## rhombohedral Pb₃Zn₂Se₂Te₃ (space group R3m)
GGA-PBEsol results
formation energy: -0.3 eV per atom

## B11 TiAu
GGA-PBEsol results
formation energy: -0.5 eV per atom

## trigonal FeCo₄Pd (space group P3m1)
SevenNet-l3i5 (machine-learned potential) results
formation energy: 0.1 eV per atom

## orthorhombic Ni₂MoWGe₄Si₄ (space group C222)
vdW-DF results
remark: doubtful: it includes the strain energy of another functional's geometry
formation energy: 0.4 eV per atom

## orthorhombic NbRu₂Mo₃ (space group Amm2)
PET-OMAD-S (machine-learned potential) results
formation energy: 0.0 eV per atom

## tetragonal silver indium sulfide
WC results
formation energy: -0.5 eV per atom

## tetragonal MgLaNO (space group P4/mmm)
HSE results
formation energy: -1.8 eV per atom

## Ba2CrSbSO5 (space group I4mm)
OFR2 results
formation energy: -2.0 eV per atom

## trigonal Al₂B (space group P3̄m1)
PET-OMat-S (machine-learned potential) results
formation energy: 0.0 eV per atom

## hexagonal ZrPtAl (space group P6₃/mmc)
RPA@r2SCAN results
formation energy: -1.0 eV per atom

## orthorhombic SrSbO₂Cl (space group Cmcm)
DFT-LDA results
remark: doubtful: it includes the strain energy of another functional's geometry
formation energy: -2.4 eV per atom

## monoclinic Sr₃La₃AlGa₂Si₃ (space group C2)
HSE results
formation energy: -0.6 eV per atom

## cubic Ca₄TeO₃ (space group Pm3̄m)
DFT-LDA results
formation energy: -2.2 eV per atom

## tetragonal NaInS₂ (space group I4̄2d)
GGA-PBEsol results
formation energy: -0.9 eV per atom

## orthorhombic Hf₄C₃O (space group Cmmm)
vdW-DF results
formation energy: -1.5 eV per atom

## tetragonal Cs₂PbCl₄Br₂ (space group I4/mmm)
HSE results
formation energy: -1.4 eV per atom

## rhombohedral Na₃VS₃Se (space group R3m)
GGA-PBEsol results
formation energy: -0.9 eV per atom

## Ba4Co2Ag2CN (space group I4/mmm)
GGA-PBEsol results
formation energy: -0.2 eV per atom

## cubic BaCa₃Pd (space group Pm3̄m)
PET-OMAD-S (machine-learned potential) results
formation energy: -0.3 eV per atom

## monoclinic CuAu₇Ag₂ (space group C2)
PET-OMat-S (machine-learned potential) results
formation energy: 0.0 eV per atom

## tetragonal InB₃As₄ (space group P4̄m2)
DFT-LDA results
formation energy: 0.1 eV per atom

## monoclinic W₄SeTe₇ (space group Cm)
r2SCAN+rVV10 results
formation energy: -0.1 eV per atom

## rhombohedral TiGe₃C₄ (space group R3m)
PET-OMat-S (machine-learned potential) results
formation energy: 0.3 eV per atom

## cubic SrCaAuP (space group F4̄3m)
r²SCAN results
formation energy: -1.0 eV per atom

## tetragonal InMg₅ (space group P4/mmm)
LAK results
formation energy: 0.0 eV per atom

## Al4SnSb (space group P4/mmm)
DFT-LDA results
formation energy: 0.2 eV per atom

## orthorhombic YTiAg₄ (space group Cmmm)
HSE results
remark: doubtful: it includes the strain energy of another functional's geometry
formation energy: -0.1 eV per atom

## tetragonal BaPtGe₃ (space group I4mm)
HSE results
formation energy: -0.7 eV per atom

## rhombohedral PbSn₄S₅ (space group R3̄m)
DFT-LDA results
remark: doubtful: it includes the strain energy of another functional's geometry
formation energy: -0.5 eV per atom

## tetragonal Ti₆Nb₂PdPt₃ (space group I4mm)
GAM results
formation energy: -0.4 eV per atom

## orthorhombic ZrSi₂C₃ (space group Pmm2)
r²SCAN results
formation energy: -0.1 eV per atom

## orthorhombic dicalcium cuprate (Ca₂CuO₃) (space group Immm)
GGA-PBEsol results
formation energy: -2.3 eV per atom